Calculations on TiFeCoSi in F-43m (+1.5% biaxial strain in the (001) plane, other dimensions held) with LAK (remark: doubtful) yield a density of states within about 0.2 eV of the Fermi level of 0.427 states/eV per atom, a mean Fermi velocity of 2.821 10⁵ m/s, a spin polarisation near the Fermi level of 88.57 %, a largest spin moment on one atom of 0.902 μB, an energy relative to the unstrained cell of 7.160 meV/atom and a mean in-plane stress, positive in tension of 6.402 GPa.